Calculated properties

Gd2BiO2 (I4/mmm), +1% biaxial strain in the (001) plane by BLYP+U => magnetic moment per atom 2.80 μB per atom
Sr2PdPtSn6 (Amm2, no. 38) by PET-MAD-S 1.6 (machine-learned potential) => B_0 62 GPa
Pb2Zn3Se4Te (R3m, no. 160) by GGA-PBEsol (remark: without LO-TO splitting) => maximum zone-center phonon frequency (no LO-TO splitting) 210 cm-1
CaZnSi3 (I4mm, no. 107) by GGA-PBEsol => near-Fermi-level density of states (DOS, window half-width ≈ 0.2 eV) 0.286 states/eV per atom, Drude plasma energy ħω_p averaged over directions 6.828 eV, Drude ħω_p (ab-plane component) 8.130 eV, product of resistivity and electron mean free path, averaged over directions 11.93 10⁻¹⁶ Ω m², (ρλ)_ab 8.670 10⁻¹⁶ Ω m²
YAgOTe (R-3m, no. 166) by GGA-PBEsol => V/N 20.2 Å3/atom
Mg7Zn (P-6m2, no. 187) by r2SCAN meta-GGA (remark: doubtful: the k-mesh, or the interpolation on it, may be too coarse) => near-Fermi-level density of states (DOS, window half-width ≈ 0.2 eV) 0.273 states/eV per atom
TaTi2SiC4 (P3m1), at 4.5 GPa by DFT-LDA => V/N 11.9 Å3/atom
Au3GaBi2 (I4/mmm, no. 139), with the lattice vectors of Au3SnBi2 by SevenNet-0 (machine-learned potential) => min. optical phonon freq. at Γ (imag. as negative) -30.91 cm-1
CuAlS2 (P63/mmc), +1.2% uniaxial strain along [11-20] by r2SCAN meta-GGA => mean lateral strain ε_lat -0.222 %
Cu5In (P2/m, no. 10) by MACE-MPA-0 (machine-learned potential) => highest Gamma-point phonon wavenumber of the calculated cell 218.0 cm-1
ZrPtS3Te (P3m1, no. 156) by HSE06+D3(BJ) => V/N 21.3 Å3/atom
W3V (P4/mmm) by vdW-DF => mean Fermi speed 6.810 10⁵ m/s
InLuZn (P-62m, no. 189) by r2SCAN meta-GGA => B_0 78 GPa
MoRu2Ni (P-6m2, no. 187) by SevenNet-l3i5 (machine-learned potential) => V/N 13.7 Å3/atom
BAlPSb (R3m) by r2SCAN meta-GGA => electron effective mass 0.31 m_0
Cu2In2S3O (Cm, no. 8) by HSE06 hybrid DFT => V/N 20.3 Å3/atom
MgCu2Zn (P4/mmm, no. 123) by GGA-PBEsol => V/N 13.5 Å3/atom
HgGaAlS3Se (P1, no. 1) by DFT-LDA => E_f -0.74 eV per atom
monoclinic gallium oxide by LDA+U+SOC => calculated energy gap 2.22 eV; vs experimental value: band gap = 4.9 eV (monoclinic)
Ga4NAs2P (I-42m, no. 121) by r2SCAN meta-GGA => density 5.247 g/cm3, average nearest-neighbor distance ⟨d_NN⟩ 2.162 Å, a 5.328 Å, cell parameter along the c axis 10.56 Å, average P-site bond length (4 nearest neighbors) 2.424 Å
Ge3Si (P-4m2, no. 115), ε_[001] = +3%, uniaxial by Tersoff (force field) => strain energy per atom 6.839 meV per atom, uniaxial stress σ (positive in tension) 3.349 GPa
Te4Sb3AsBr4 (Cm, no. 8), with the lattice vectors of Te4Sb3AsI4 by DSH => calculated energy gap 1.41 eV
InAlPSb (R3m, no. 160) by SevenNet-0 (machine-learned potential) => V/N 28.0 Å3/atom
TiGeO4 (I-4m2, no. 119), biaxial ε_∥ = -3%, (001) plane by HSE06+BSE => electron–hole binding energy of the lowest direct excitonic state 0.438 eV, spectral position of the lowest-energy bright exciton 4.003 eV, refractive index n at 589 nm with electron-hole interaction 2.300